Simulation summary

Ni(Me-amd) adsorbed on Al-terminated Ni2Al3(10-11), Me-amd: N,N'-dimethylacetamidinate; rev-vdW-DF2; shortest Ni–Al bond length between adsorbate and surface 2.34 Å; shortest N–Al bond length between adsorbate and surface 1.98 Å; Ni–N bond length in the adsorbate 2.26 Å; r_max(C–N), adsorbate-internal bonds 1.48 Å; C-C bond length of the adsorbed species 1.51 Å
Ni(CO)4 adsorbed on Al/Ni-terminated NiAl(110); rev-vdW-DF2; shortest Ni–Al bond length between adsorbate and surface 2.68 Å